clean Pt(111), surface Pt atom (bonded to 9 Pt, and to F of the adsorbate; 0.1 Å above the adsorbate-free surface's top heavy atom; one of 2 alike) beside reacted F2 (split into 2 × F (on Pt)), areal coverage of 0.94 per square nanometer / r²SCAN+rVV10 (remark: other products may be lower) / shortest bond length Pt-Pt: 2.78 Å / longest bond length Pt-Pt: 2.83 Å / bond length Pt-F (to the adsorbate): 1.94 Å